{"formula": "Sr4FeCo3N8", "sg": "Cm", "xc": "optPBE-vdW", "density of electronic states g(E) within roughly 0.4 eV on either side of the Fermi level [states/eV per atom]": 0.653, "energy relative to the composition-weighted average of SrFeN2 and SrCoN2 in their Cmce forms [meV/atom]": -5.864}